Calculated properties

C3S8 in P-1, triclinic (at a pressure of 1.5 GPa) was studied in rVV10, where its frequency of the lowest Γ-point optical mode (negative values denote imaginary frequencies) equals 45.76 cm-1.